Calculated properties

compound; case; theory; remark; initial-state O 1s binding-energy shift (relative to its element's mean in the defect-free film) [eV]; initial-state O 1s binding-energy shift (relative to the same atom without the defect) [eV]
amorphous InGaZnO4 (a-InGaZnO4); "O atom (bonded to 1 In, 1 Ga and 2 Zn; 2.97 Å from the defect) at an O vacancy holding one H (charge -1; as H on metal; the missing O was bonded to 3 In and 1 Ga; nearest metals Ga at 1.5 Å, Zn at 1.9 Å, Ga at 2.2 Å, Zn at 3.2 Å and Ga at 3.3 Å)"; DFT (r2SCAN); "not checked against measurements; a learned potential made the glass; metals trap two of the electrons, and in HSE06 such forms are almost never as stable as charge +1; without the cell's charged background, about 0.2 eV higher per unit of positive charge; with the core hole its sign may differ"; 0.11; 0.08
a-GaZnO (Ga:Zn = 5:1); "O atom (bonded to 3 Ga; 2.69 Å from the defect) at an O vacancy holding one H (charge +1; as H on metal; the missing O was bonded to 2 Ga and 2 Zn; nearest metals Ga at 1.9 Å, Zn at 2.0 Å, Zn at 2.3 Å, Ga at 2.4 Å and Ga at 3.2 Å)"; DFT (r2SCAN); "not checked against measurements; a learned potential made the glass; without the cell's charged background, about 0.2 eV higher per unit of positive charge; with the core hole its sign may differ"; 0.41; 0.41
a-In–Ga–Zn–O with cation ratio In:Ga:Zn = 2:2:1; "O atom (bonded to 2 In and 1 Ga; 3.88 Å from the defect) at interstitial H (charge +1; as a hydroxyl; nearest metals Ga at 2.3 Å, Ga at 2.5 Å, Ga at 2.6 Å, In at 2.7 Å and In at 3.5 Å)"; DFT (r2SCAN); "not checked against measurements; a learned potential made the glass; includes a lasting rearrangement of the glass; without the cell's charged background, about 0.2 eV higher per unit of positive charge; with the core hole its sign may differ"; -0.17; 0.17
a-InZnO (In:Zn = 1:1); "O atom (bonded to 3 In; to 4 In without the defect; 3.57 Å from the defect) at interstitial H (charge +1; as a hydroxyl; nearest metals In at 2.6 Å, In at 2.6 Å, In at 2.7 Å, In at 2.8 Å and In at 2.8 Å)"; DFT (r2SCAN); "not checked against measurements; a learned potential made the glass; includes a lasting rearrangement of the glass; without the cell's charged background, about 0.2 eV higher per unit of positive charge; with the core hole its sign may differ"; -0.06; -0.32
amorphous In-Zn oxide (In:Zn = 1:2); "O atom (bonded to 1 In and 2 Zn; 2.89 Å from the defect) at interstitial H (charge -1; as H on metal; nearest metals Zn at 1.7 Å, Zn at 1.8 Å, In at 2.1 Å, Zn at 3.1 Å and Zn at 3.7 Å)"; DFT (r2SCAN); "not checked against measurements; a learned potential made the glass; usually not the lowest form at this charge; without the cell's charged background, about 0.2 eV higher per unit of positive charge; with the core hole its sign may differ"; -0.10; -0.16
a-In–Ga–Zn–O with cation ratio In:Ga:Zn = 1:1:2; "O atom (bonded to 1 Ga and 2 Zn; 2.71 Å from the defect) at an O vacancy holding one H (charge +1; as H on metal; the missing O was bonded to 1 In, 1 Ga and 2 Zn; nearest metals Zn at 1.9 Å, Ga at 1.9 Å, In at 2.2 Å, Zn at 2.4 Å and In at 3.4 Å)"; DFT (r2SCAN); "not checked against measurements; a learned potential made the glass; without the cell's charged background, about 0.2 eV higher per unit of positive charge; with the core hole its sign may differ"; -0.09; 0.14
amorphous In-Ga-Zn oxide (In:Ga:Zn = 3:1:2); "O atom (bonded to 1 In, 1 Ga and 2 Zn; 2.79 Å from the defect) at interstitial H (charge +1; as a hydroxyl; nearest metals Zn at 2.3 Å, Zn at 2.3 Å, In at 2.6 Å, In at 2.9 Å and In at 3.0 Å)"; DFT (r2SCAN); "not checked against measurements; a learned potential made the glass; without the cell's charged background, about 0.2 eV higher per unit of positive charge; with the core hole its sign may differ"; 0.05; 0.12
a-In–Ga–Zn–O with cation ratio In:Ga:Zn = 1:3:2; "O atom (bonded to 1 Ga and 3 Zn; 3.37 Å from the defect) at interstitial H (charge -1; as a hydroxyl; nearest metals Ga at 2.4 Å, Zn at 2.6 Å, In at 2.9 Å, Zn at 3.0 Å and Zn at 3.0 Å)"; DFT (r2SCAN); "not checked against measurements; a learned potential made the glass; metals trap two of the electrons, and in HSE06 such forms are almost never as stable as charge +1; includes a lasting rearrangement of the glass; without the cell's charged background, about 0.2 eV higher per unit of positive charge; with the core hole its sign may differ"; 0.09; -0.43
amorphous In-Ga-Zn oxide (In:Ga:Zn = 5:1:3); "O atom (bonded to 2 In and 2 Zn; 2.70 Å from the defect) at interstitial H (charge -1; as H on metal; nearest metals Zn at 1.7 Å, In at 2.0 Å, In at 3.0 Å, Zn at 3.1 Å and In at 3.5 Å)"; DFT (r2SCAN); "not checked against measurements; a learned potential made the glass; usually not the lowest form at this charge; without the cell's charged background, about 0.2 eV higher per unit of positive charge; with the core hole its sign may differ"; -0.40; 0.00
a-GaZnO (Ga:Zn = 1:1); "O atom (bonded to 3 Ga; 3.67 Å from the defect) at an O vacancy holding two H (charge 0; as two H on metals; the missing O was bonded to 2 Ga and 1 Zn; nearest metals Ga at 1.8 Å, Zn at 1.9 Å, Ga at 2.2 Å, Zn at 3.2 Å and Ga at 3.2 Å)"; DFT (r2SCAN); "not checked against measurements; a learned potential made the glass; with the core hole its sign may differ"; 0.41; 0.01
amorphous In-Ga-Zn oxide (In:Ga:Zn = 1:4:1); "O atom (bonded to 1 In and 2 Ga; 1.71 Å from the defect) at an O vacancy holding two H (charge +2; as one H on metal and a hydroxyl; the missing O was bonded to 3 Ga; nearest metals Ga at 1.8 Å, Ga at 2.4 Å, Ga at 2.8 Å, Ga at 2.9 Å and Ga at 3.1 Å)"; DFT (r2SCAN); "not checked against measurements; a learned potential made the glass; without the cell's charged background, about 0.2 eV higher per unit of positive charge; with the core hole its sign may differ"; 0.34; 0.54
a-InGaO (In:Ga = 1:1); "O atom (bonded to 2 In and 1 Ga; to 3 In and 1 Ga without the defect; 3.11 Å from the defect) at an O vacancy (charge +2; the missing O was bonded to 1 In and 3 Ga; nearest metals In at 2.0 Å, Ga at 2.3 Å, Ga at 2.5 Å, Ga at 2.6 Å and Ga at 2.9 Å)"; DFT (r2SCAN); "not checked against measurements; a learned potential made the glass; without the cell's charged background, about 0.2 eV higher per unit of positive charge; with the core hole its sign may differ"; 0.05; -0.40
a-InGaO (In:Ga = 3:1); "O atom (bonded to 4 In; 3.46 Å from the defect) at interstitial H (charge +1; as a hydroxyl; nearest metals In at 2.6 Å, In at 2.6 Å, Ga at 2.8 Å, In at 2.8 Å and In at 3.2 Å)"; DFT (r2SCAN); "not checked against measurements; a learned potential made the glass; includes a lasting rearrangement of the glass; without the cell's charged background, about 0.2 eV higher per unit of positive charge; with the core hole its sign may differ"; 0.10; -0.16